Calculated properties

Compound	Case	Theory	Remark	log10 of the rate constant (s⁻¹) for reaction from the adsorbed state at 300 °C	log10 of the rate constant (s⁻¹) for reaction from the adsorbed state at 400 °C
α-cristobalite SiO2(101) with 4.9 single silanols per nm²	reaction O-SiH3* + iPrOH → O-SiH2(OiPr)* + H2 (co-reactant's ligand exchange; following O-H* + SiH3(NiPr2) → O-SiH3* + HNiPr2; the grafted Si is bonded to one O of the surface), 1.63 nm² cell	transition-state theory on r2SCAN+rVV10	this method missed its lab check on barriers; a higher saddle may lie on the way	1.1	2.6